Calculated properties

extra Rh in BPSG doped at 3 B and 2 P per 14 Si, charge +1, mean over cells / HSE06 on r²SCAN geometries (remark: not checked against measurements; the glass is a bond-switching model) / migration energy barrier to a distance of 10 Å, referenced to the lowest site 1.49 eV
W(110), with half a layer of O in threefold hollows (2×1), surface W atom (bonded to 2 O and 10 W, and to Cl of the adsorbate; 1.1 Å below the adsorbate-free surface's top heavy atom; one of 2 alike) beside the adsorbed product of the step TiCl4 → TiCl3* + Cl*, coverage 0.88 per nm² / RPBE ΔSCF on r²SCAN+rVV10 geometries (remark: its lab check passed, but had no case like this; the product may have lower forms) / W 4f7/2 BE (vs. EF, one-point calibration to experiment) 31.83 eV / W 4f7/2 CLS relative to the substrate component 0.44 eV
gaseous Ni(NH2), name: amidonickel / binary-encounter-Bethe (BEB) theory on G0W0 levels//ωB97X-D3(BJ) (remark: not checked against measurements) / total electron-impact ionization cross section Q_ion(50 eV) 7.16 Å² / total electron-impact ionization cross section Q_ion(70 eV) 7.74 Å² / total electron-impact ionization cross section Q_ion(100 eV) 7.90 Å² / total electron-impact ionization cross section Q_ion(200 eV) 7.05 Å² / total electron-impact ionization cross section Q_ion(500 eV) 4.74 Å² / total electron-impact ionization cross section Q_ion(1000 eV) 3.07 Å²
Pb₂ZrTiO₆ (R3m, no. 160), Au substituting for Ti / r²SCAN with HSE06 band edges / 0–0 transition energy for electron capture starting from charge state -1 2.04 eV / Franck–Condon shift for electron capture at charge -1 1.43 eV / classical activation energy for non-radiative electron capture by a centre of charge -1 0.07 eV
(110)-oriented silicon in which every top surface atom carries one H atom, etch step (*Si)(*SiH)2Si(OH) + H2O(g) + NH3(g) → (*SiH)2Si(OH)2 + *SiH + NH3(g) (H2O breaking the Si-Si back bond, with NH3 as the proton's relay), 1.25 nm² cell / r²SCAN+rVV10 (remark: this method missed its lab check on barriers; a higher saddle may lie on the way; the saddle covers only a later part of the step; the saddle covers only part of the step) / reverse barrier from the adsorbed products 1.30 eV
pristine (111) facet of Ir, ordered monolayer of C6H6O (R-OH → RO* + ½ H2, R = phenyl), 4.49 molecules per nm², 2 per cell / rev-vdW-DF2 (remark: this kind of calculation missed its lab check; such changes were mostly too negative) / ΔΦ -1.39 eV
free-standing slab model of the (010) surface of polar orthorhombic Pmn2_1 HfO₂ containing 6 cation layers, indexed on a 3.4 × 5.1 × 3.8 Å cell, with 1 H2O taken up on each face per 26 Å² cell / HSE06 on r²SCAN+rVV10 geometries (remark: not checked against measurements; sensitive to the arrangement of H; the k-mesh can miss a band edge) / bulk-referenced electron affinity (average of the two surfaces) 1.60 eV
AlCl₂I* → AlCl₂* + I* on the Al-terminated NiAl(100) surface / rev-vdW-DF2 (remark: this method puts whole depositions too far uphill) / ΔEr (each adsorbed species calculated separately) -0.13 eV
reaction Rh(EtCp)(CO)2* → Rh(EtCp)(CO)* + CO* on Rh(111) precovered with 10.2 O per nm², 1.57 nm² cell / r²SCAN+rVV10//rev-vdW-DF2 (remark: the same calculation in rev-vdW-DF2 missed its lab check on clean surfaces' barriers; the slab's lower magnetic state isn't used) / ETS − EIS, with the adsorbed reactant as initial state 0.21 eV / transition-state energy relative to the gas-phase reactant -2.95 eV / transition-state energy relative to that on the clean surface, both referenced to the gas phase 0.92 eV
4H-SiC (P6₃mc, no. 186), Sc substituting for Si paired with B substituting for C, 4H polytype, charge -1, spin 1/2, on the hexagonal site of C and the quasi-cubic site of Si, about Cs symmetry, nucleus: Si with 3 C at 1.88 to 1.89 Å and 1 B at 1.90 Å, 1.9 Å from the atom with the most spin, mean of 2 alike / DD-PBE0 on HSE06 geometries (remark: the isotropic part lacks core polarization) / A_iso(²⁹Si) 26.7 MHz / b(²⁹Si) (A∥ = a + 2b) 0.81 MHz
HfO₂/SiO₂ on strained Si₀.₇₅Ge₀.₂₅(001) with the in-plane lattice constant of Si, added C atom (bonded to 3 H at 1.08 to 1.09 Å and 1 Si at 1.86 Å; 0.3 Å into the amorphous SiO2 from the Si0.75Ge0.25/SiO2 interface at the channel's upper face) at a Si dangling bond (backed by one Ge, one O and one Si) with added CH3 (charge 0; 0.2 Å into the amorphous SiO2 from the Si0.75Ge0.25/SiO2 interface at the channel's upper face) in a stack / PBEsol ΔSCF on HSE06 geometries (remark: atoms' shifts narrowly missed their lab check; one small model of the interface; the alloy is an ordered stand-in) / C 1s core-level energy below the Si₀.₇₅Ge₀.₂₅ valence band maximum, with one-point calibration to experiment 283.66 eV
indium gallium oxide (amorphous, 3 In per 1 Ga), In atom (bonded to 5 O; to 6 O without the defect; 2.58 Å from the defect) at interstitial H (charge +1; as a hydroxyl; nearest metals Ga at 2.2 Å, In at 2.6 Å, In at 2.6 Å, In at 2.7 Å and In at 2.7 Å) / DFT-r2SCAN (remark: not checked against measurements; a learned potential made the glass; without the cell's charged background, about 0.2 eV higher per unit of positive charge; with the core hole its sign may differ) / initial-state In 1s binding energy relative to the average for indium in the defect-free film 0.75 eV / In 1s binding energy shift in the initial-state approximation, relative to the same atom without the defect 0.20 eV